Crystal & Space group & System & Theory & Result \\
\hline
orthorhombic Al$_{4}$GaNP$_{4}$ & No. 44 & -1% uniaxial strain along [001] & r2SCAN meta-GGA & calculated minimum direct band gap 1.024 eV \\
monoclinic K$_{2}$PdHg$_{2}$Cl$_{8}$ & No. 12 & - & r2SCAN meta-GGA & calculated minimum direct band gap 1.903 eV \\
NaAg2AlCl6 & R3 & +1.6% biaxial strain in the (10-10) plane & TASK & calculated minimum direct band gap 4.671 eV \\
monoclinic C$_{6}$H$_{14}$O$_{5}$ & No. 5 & at 1.5 GPa & r²SCAN+rVV10 & calculated minimum direct band gap 6.638 eV \\
orthorhombic YTaIr$_{2}$Sb$_{2}$ & No. 31 & - & r²SCAN0 & calculated minimum direct band gap 2.673 eV \\
trigonal lithium hexafluorogermanate & No. 150 & - & GW (G0W0@r²SCAN) & calculated minimum direct band gap 11.68 eV \\
monoclinic Si$_{2}$PN$_{3}$ & No. 4 & - & HSE06 hybrid DFT & calculated minimum direct band gap 3.515 eV; median ħω of optical transitions 7.660 eV \\
SrSn2Se3 & Immm & - & HSE06 hybrid DFT & calculated minimum direct band gap 1.186 eV \\